Calculated properties

binary-encounter-Bethe (BEB) theory on Hartree-Fock orbitals with an ωB97M-V threshold run on gaseous PCl2(NEtMe), name: dichloro(ethylmethylamino)phosphine (remark: not checked against measurements) finished: electron-impact ionization rate constant (Maxwellian EEDF, Te = 2 eV) = 4.2e-16 m³/s, electron-impact ionization rate constant (Maxwellian EEDF, Te = 3 eV) = 3.5e-15 m³/s, electron-impact ionization rate constant (Maxwellian EEDF, Te = 5 eV) = 2.4e-14 m³/s, electron-impact ionization rate constant (Maxwellian EEDF, Te = 10 eV) = 1.3e-13 m³/s
binary-encounter-Bethe (BEB) theory on Hartree-Fock orbitals with an ωB97M-V threshold run on gaseous Ru(PhEt), name: (ethylbenzene)ruthenium (remark: not checked against measurements; Hartree-Fock's electronic state may differ from DFT's) finished: electron-impact ionization rate constant (Maxwellian EEDF, Te = 2 eV) = 2.1e-15 m³/s, electron-impact ionization rate constant (Maxwellian EEDF, Te = 3 eV) = 1e-14 m³/s, electron-impact ionization rate constant (Maxwellian EEDF, Te = 5 eV) = 4.8e-14 m³/s, electron-impact ionization rate constant (Maxwellian EEDF, Te = 10 eV) = 2e-13 m³/s
binary-encounter-Bethe (BEB) theory on Hartree-Fock orbitals with an ωB97M-V threshold run on gaseous TaCl4(acac), name: (acetylacetonato)tetrachlorotantalum (remark: not checked against measurements; Hartree-Fock's electronic state may differ from DFT's) finished: electron-impact ionization rate constant (Maxwellian EEDF, Te = 2 eV) = 4.3e-16 m³/s, electron-impact ionization rate constant (Maxwellian EEDF, Te = 3 eV) = 4.1e-15 m³/s, electron-impact ionization rate constant (Maxwellian EEDF, Te = 5 eV) = 3.1e-14 m³/s, electron-impact ionization rate constant (Maxwellian EEDF, Te = 10 eV) = 1.8e-13 m³/s
binary-encounter-Bethe (BEB) theory on Hartree-Fock orbitals with an ωB97M-V threshold run on gaseous AlOBr, name: bromooxoaluminium (remark: not checked against measurements) finished: electron-impact ionization rate constant (Maxwellian EEDF, Te = 2 eV) = 2.4e-16 m³/s, electron-impact ionization rate constant (Maxwellian EEDF, Te = 3 eV) = 1.9e-15 m³/s, electron-impact ionization rate constant (Maxwellian EEDF, Te = 5 eV) = 1.2e-14 m³/s, electron-impact ionization rate constant (Maxwellian EEDF, Te = 10 eV) = 6.2e-14 m³/s